Simulation summary

[HSE06] LaCuAl2Ga (I4mm): lowest optical phonon at the zone centre (negative if imaginary) = 108.4 cm⁻¹
[optB88-vdW] Cr3Ir (Pm-3n): lowest optical phonon at the zone centre (negative if imaginary) = 86.50 cm⁻¹
[SevenNet-l3i5 (machine-learned potential)] Sc6O (P-31m): lowest optical phonon at the zone centre (negative if imaginary) = 123.0 cm⁻¹
[PBEsol] LiIrTe2 (R-3m): lowest optical phonon at the zone centre (negative if imaginary) = 93.85 cm⁻¹
[SevenNet-l3i5 (machine-learned potential)] V3Zn (Cmmm): lowest optical phonon at the zone centre (negative if imaginary) = 70.11 cm⁻¹
[HISS] Ta2IrCo3 (R-3m) (remark: doubtful: the cells may be in different spin or electronic states, so their differences needn't come from the stated change): lowest optical phonon at the zone centre (negative if imaginary) = 107.2 cm⁻¹
[r2SCAN] GeSi3 (Cm): lowest optical phonon at the zone centre (negative if imaginary) = 91.24 cm⁻¹
[r2SCAN] PtZnSi4N4 (P42/mcm): lowest optical phonon at the zone centre (negative if imaginary) = -30.67 cm⁻¹
[PBEsol] Sc7InN8 (P4/mmm): lowest optical phonon at the zone centre (negative if imaginary) = 89.31 cm⁻¹
[r2SCAN] La2CoNiSe6 (R-3): lowest optical phonon at the zone centre (negative if imaginary) = 43.67 cm⁻¹
[MACE-MPA-0 (machine-learned potential)] TiHg (Pmma), on the lattice of TiAu: lowest optical phonon at the zone centre (negative if imaginary) = 77.45 cm⁻¹
[MACE-MPA-0 (machine-learned potential)] ordered Ga0.8Al0.2Sb (Imm2), +6.75% shear strain between [001] and [010]: lowest optical phonon at the zone centre (negative if imaginary) = 45.21 cm⁻¹
[HSE06] Nb2CrMn (Fm-3m), +2% uniaxial strain along [001], other dimensions held: lowest optical phonon at the zone centre (negative if imaginary) = 220.1 cm⁻¹
[r2SCAN] RbTaF6 (rubidium hexafluorotantalate(V)) (Fm-3m), +2% uniaxial strain along [111] (remark: doubtful: two programs disagree under PBEsol): lowest optical phonon at the zone centre (negative if imaginary) = 14.75 cm⁻¹
[LDA] VRh3 (Pm-3m), +2.4% uniaxial strain along [001], other dimensions held: lowest optical phonon at the zone centre (negative if imaginary) = 102.0 cm⁻¹
[r2SCAN+D3(BJ)] Mg2Al2S3Te2 (P-3m1), -2.4% biaxial strain in the (0001) plane, other dimensions held: lowest optical phonon at the zone centre (negative if imaginary) = 33.44 cm⁻¹
[HSE06] RhNiAg4 (Pmmm), on the lattice of RhPdAg4 (remark: doubtful): lowest optical phonon at the zone centre (negative if imaginary) = 44.30 cm⁻¹
[PBEsol] BaPt2Li4 (I4/mmm): lowest optical phonon at the zone centre (negative if imaginary) = 35.21 cm⁻¹
[r2SCAN+D3(BJ)] HfSe2 (hafnium(IV) selenide) (R-3m): lowest optical phonon at the zone centre (negative if imaginary) = 104.1 cm⁻¹, mean lattice thermal conductivity at 300 K = 8.689 W/(m K), lattice thermal conductivity across the c axis at 300 K = 12.07 W/(m K), lattice thermal conductivity along the c axis at 300 K = 1.931 W/(m K), mean lattice thermal conductivity at 300 K with a single isotope of each element = 8.765 W/(m K)
[LDA] La2SH4 (R-3m): lowest optical phonon at the zone centre (negative if imaginary) = 88.74 cm⁻¹
[PET-OMat-S (machine-learned potential)] Ga2AlAsSb2 (I-4m2), -1% uniaxial strain along [110]: lowest optical phonon at the zone centre (negative if imaginary) = 27.79 cm⁻¹
[PBEsol] In2Se (diindium selenide) (R-3m): lowest optical phonon at the zone centre (negative if imaginary) = 50.27 cm⁻¹
[optPBE-vdW] B6P2AsSb3 (P3m1), -2.4% biaxial strain in the (10-10) plane: lowest optical phonon at the zone centre (negative if imaginary) = 62.27 cm⁻¹
[CHGNet 0.3.0 (machine-learned potential)] δ′-NbN (P63/mmc), -0.75% uniaxial strain along [1-100]: lowest optical phonon at the zone centre (negative if imaginary) = 96.33 cm⁻¹
[PET-OMat-S (machine-learned potential)] MgZr3Au2NiAl2 (Amm2): lowest optical phonon at the zone centre (negative if imaginary) = 82.35 cm⁻¹
[MACE-MPA-0+D3(BJ) (machine-learned potential)] BiSBr (P21/m), -1.6% biaxial strain in the (100) plane: lowest optical phonon at the zone centre (negative if imaginary) = 39.46 cm⁻¹
[r2SCAN] CsCl-type rhodium aluminide, -2% biaxial strain in the (111) plane: lowest optical phonon at the zone centre (negative if imaginary) = 272.9 cm⁻¹
[rVV10] TiPtS2Se2 (P-3m1), at 4.5 GPa: lowest optical phonon at the zone centre (negative if imaginary) = 48.74 cm⁻¹
[PET-MAD-S 1.6+D3(BJ) (machine-learned potential)] ordered Cd0.4Hg0.6S0.2Te0.8 (Cm), -2.4% uniaxial strain along [010], other dimensions held: lowest optical phonon at the zone centre (negative if imaginary) = 18.77 cm⁻¹
[r2SCAN] Ca4BiTe2Br (I4/mmm), at 2 GPa: lowest optical phonon at the zone centre (negative if imaginary) = 53.13 cm⁻¹
[r2SCAN] TlKF2 (R-3m): lowest optical phonon at the zone centre (negative if imaginary) = 43.03 cm⁻¹
[LDA] NiAs-type niobium(II) sulfide, -2% uniaxial strain along [1-100]: lowest optical phonon at the zone centre (negative if imaginary) = 153.7 cm⁻¹